Simulation summary

H_i at the Mo(110)/4H-SiC(0001) interface, areal density 1.22 × 10¹⁴ cm⁻² by r²SCAN (remark: a lone dopant may differ; an idealized interface; this method failed its lab check on Si and Ge) → Schottky barrier height change for electrons relative to the clean interface 0.02 eV